DFT results

Compound	Symmetry	Theory	Reflectance dip wavelength [nm]	Reflectivity at the dip wavelength [%]
ThPd	Pnma, #62	r2SCAN meta-GGA	420	40